Simulation summary

According to PET-OMAD-S (machine-learned potential), a neutral Vac_Zn center in cubic Pd₂ZnIn in Fm3̄m (pure-element reservoirs, 32-atom supercell) has a ΔEf of 1.30 eV.
At the PBEsol level, a neutral Siᵢ center in tetragonal Ca₂TiPt₃Si₄ in P4̄m2 (pure-element reservoirs, 30-atom supercell) shows a ΔEf of 1.62 eV.
According to r2SCAN, a neutral Vac_Au center (site 1 of 5) in triclinic Mg₂Au₉ in P1̄ (Mg-rich case, periodic cell with 33 atoms) has a ΔEf of 0.26 eV.
According to HSE06, a neutral Vac_Ni center in orthorhombic Co₂PtNi₂Al₃ in Cmmm (pure-element reservoirs, 32-atom supercell) (remark: doubtful: it includes the strain energy of another functional's geometry) has a ΔEf of 0.85 eV.
At the PBEsol level, a neutral Agᵢ center in monoclinic BaAg₁₂ in C2/m (Ba-rich case, periodic cell with 26 atoms) shows a ΔEf of 1.14 eV.
According to PBEsol, a neutral Vac_Cl center (site 1 of 3) in orthorhombic Cs₂AgCl₃ in Pnma (pure-element reservoirs, 48-atom supercell) has a ΔEf of 3.64 eV.
At the HSE06 level, a neutral Te vacancy in Ga2Se2Te in Cc (40-atom cell, from the pure elements) (remark: doubtful: it includes the strain energy of another functional's geometry) shows a ΔEf of 2.36 eV.
According to vdW-DF2, a neutral As_In center in tetragonal La₅In₂As in I4/mcm (pure-element reservoirs, 32-atom supercell) (remark: doubtful: it includes the strain energy of another functional's geometry) has a ΔEf of -1.81 eV.
At the PBEsol level, a neutral As vacancy in Ca5As4P4 in C2/m (26-atom cell, from the pure elements) shows a ΔEf of 1.69 eV.
At the r2SCAN level, neutral antisite vanadium on the chromium sublattice in cubic V₂MoCr in Fm3̄m (pure-element reservoirs, 32-atom supercell) shows a ΔEf of -0.22 eV.
According to vdW-DF3-opt1, a neutral Cd interstitial in CdSb2 in I4122 (24-atom cell, Cd-rich) (remark: doubtful: it includes the strain energy of another functional's geometry) has a ΔEf of 0.48 eV.
At the TM level, a neutral P vacancy (site 5 of 5) in Ga8P5As3 in P1 (32-atom cell, from the pure elements) (remark: doubtful: it includes the strain energy of another functional's geometry) shows a ΔEf of 3.32 eV.
According to HSE06, a neutral Mg vacancy in BaMgZn2Al2 in P-3m1 (24-atom cell, from the pure elements) (remark: doubtful: it includes the strain energy of another functional's geometry) has a ΔEf of 1.09 eV.
According to r2SCAN, a neutral Vac_Fe center in tetragonal TiFe₂Al in P4/mmm (pure-element reservoirs, 32-atom supercell) (remark: doubtful: the cells may be in different spin or electronic states, so their differences needn't come from the stated change) has a ΔEf of 0.97 eV.
At the PBEsol level, a neutral Nb_V center in monoclinic NbVC in C2/m (pure-element reservoirs, 36-atom supercell) shows a ΔEf of -0.16 eV.
At the HSE06 level, a neutral Ge_Si center in monoclinic HfGe₃Si₂N₈ in C2/m (pure-element reservoirs, 28-atom supercell) (remark: doubtful: it includes the strain energy of another functional's geometry) shows a ΔEf of 2.33 eV.
According to r2SCAN, a neutral Vac_Sr center (14-fold site) in hexagonal Sr₅Al₆ in P6̄m2 (Al-rich case, periodic cell with 33 atoms) has a ΔEf of 1.05 eV.
According to PBEsol, a neutral Nb_Au center in tetragonal Nb₂Ru₂Au in P4/mbm (pure-element reservoirs, 30-atom supercell) has a ΔEf of 0.49 eV.
At the LDA level, a neutral In_Ga center (next to 3 As and 1 P) in monoclinic In₂GaPAs₂ in Pm (pure-element reservoirs, 24-atom supercell) (remark: doubtful: it includes the strain energy of another functional's geometry) shows a ΔEf of 0.01 eV.
At the BEEF-vdW level, a neutral Nᵢ center in tetragonal ScNb₂Rh₉ in P4/mmm (pure-element reservoirs, 48-atom supercell) (remark: doubtful: it includes the strain energy of another functional's geometry) shows a ΔEf of 0.79 eV.
At the HSE06 level, a neutral Vac_Pd center in rhombohedral PdCu in R3̄m (Pd-rich case, periodic cell with 32 atoms) (remark: doubtful: it includes the strain energy of another functional's geometry) shows a ΔEf of 1.56 eV.
At the r2SCAN level, a neutral In-on-Al antisite (site 2 of 3) in In3GaAl3P7 in Cm (42-atom cell, from the pure elements) shows a ΔEf of 0.65 eV.
At the r2SCAN+rVV10 level, a neutral Ir_Co center (site 1 of 3) in monoclinic Mo₂Ir₃Co₃ in Pm (pure-element reservoirs, 32-atom supercell) (remark: doubtful: it includes the strain energy of another functional's geometry) shows a ΔEf of -0.58 eV.
At the r2SCAN+D3(BJ)-ATM level, a neutral Vac_Al center (next to 10 Al and 2 Cu) in cubic CuAl₇ in Fm3̄m (Al-rich case, periodic cell with 64 atoms) shows a ΔEf of 1.00 eV.